First-principles data

compound  symmetry  theory  remark  ρ(300 K) [μΩ cm]  measured
L21 TiRu2Al  -  PBEsol  -  22  -
Ba2Zn2SiGa  P-6m2, No. 187  r2SCAN  -  68  -
La2ScZn  P4mm, No. 99  PBEsol  doubtful  102  -
Zn7Rh  Fm-3m, No. 225  r2SCAN  -  14  -
AlB2  P6/mmm, No. 191  PBEsol  -  4  -
PdRh2Pt  I-4m2  r2SCAN  -  11  -
β-Sn  I41/amd  r2SCAN  -  11  resistivity = 11 μΩ cm (white, 298 K)
Ti4IrPt  P4/mmm  PBEsol  -  19  -
Y2ScZn3  P4/mmm, No. 123  r2SCAN  -  43  -
Ca2Ni3P4  P-4m2, No. 115  r2SCAN  -  24  -
Ta2Nb4C3  P-3m1, No. 164  PBEsol  -  27  -
Ta3Pt  Pm-3n, No. 223  PBEsol  doubtful  271  -